Simulation summary

## CH3C(CH)C(CH2)CH3* → CH3C(C)C(CH2)CH3* + H* on Ru(0001)
rev-vdW-DF2 results
remark: this method missed its lab check
activation barrier from the adsorbed reactant: 0.25 eV

## CH2C(O)CHCCHCH* → CH2C(O)CHCCHC* + H* on Rh(111)
rev-vdW-DF2 results
remark: this method missed its lab check
activation barrier from the adsorbed reactant: 0.53 eV

## SiN_ads → N_ads + Si_ads on the (111) surface of iridium
RPBE//rev-vdW-DF2 results
activation barrier from the adsorbed reactant: 0.22 eV

## elementary step cyclo[C(CH2CH3)CH2CH2CH2CH2]* ⟶ cyclo[C(CH2CH3)CH2CH2CH2CH]* + H* on the Ru/Si-terminated (110) facet of RuSi in the CsCl structure
r2SCAN+rVV10//rev-vdW-DF2 results
remark: the same calculation in rev-vdW-DF2 missed its lab check
activation barrier from the adsorbed reactant: 0.35 eV

## reaction Mo((CH3)3CN)2(N(CH3)2)(NH3)* → Mo((CH3)3CN)2(N(CH3)2)* + NH3* on Mo/N-terminated β-Mo2N(001)
optB88-vdW//rev-vdW-DF2 results
remark: the same calculation in rev-vdW-DF2 missed its lab check; the program warned about an electronic state; the barrier may be too low, as DFT didn't follow the whole path
activation barrier from the adsorbed reactant: 0.16 eV

## decomposition of chemisorbed or physisorbed AlH2(CH2CHCH2) to surface-bound AlH(CH2CHCH2) and H on Al/Rh-terminated RhAl(110)
RPBE//rev-vdW-DF2 results
activation barrier from the adsorbed reactant: 0.03 eV
energy of the transition state relative to the gas-phase reactant: -2.41 eV

## the reaction (CH3)2NNH2* → CH3N(CH3)NH* + H* on N/Ti-terminated TiN(100)
optB88-vdW//rev-vdW-DF2 results
remark: the same calculation in rev-vdW-DF2 missed its lab check
activation barrier from the adsorbed reactant: 0.72 eV
energy of the transition state relative to the gas-phase reactant: -0.53 eV

## AlHCl* → AlCl* + H* on Ni(111)
RPBE//rev-vdW-DF2 results
remark: the saddle is mainly another motion than the bond's breaking
activation barrier from the adsorbed reactant: 0.08 eV